DFT results

| Formula | Case | Functional | Remark | Result |
|---|---|---|---|---|
| interstitial H near the GeO$_{2}$/Ge(001) interface | 4.2 Å into the Ge from interface 1, bonded to 2 Ge at charge +1, bonded to 1 Ge at charge -1, Fermi level at the VBM of Ge, against H2 molecules | HSE06 | one site in one model; its rebonding leaves an atom further out short of a bond; not checked against measurements | formation energy of the defect with charge q = -1 1.88 eV |
| NH$_{2}$NH adsorbate on Ru(0001) precovered with ethylcyclopentadienyl at an areal density of 1.9 nm⁻² | 1.59 nm² cell | rev-vdW-DF2 | this method missed its lab check on clean surfaces | formation energy relative to NH$_{3}$(g) and H$_{2}$(g) 0.45 eV |
| CH$_{3}$C(O)CHC(O)O on Cu(111) | - | optB88-vdW//rev-vdW-DF2 | the same calculation in rev-vdW-DF2 missed its lab check | reaction energy to form it from the gases CH$_{4}$, H$_{2}$O and H$_{2}$ 4.90 eV |
| Hf(CH3)2 adsorbed on Hf/N-terminated HfN(100) | - | optB88-vdW//rev-vdW-DF2 | the same calculation in rev-vdW-DF2 missed its lab check | E$_{f}$ [reference phases: Hf(s), CH$_{4}$(g), H$_{2}$(g)] 0.49 eV |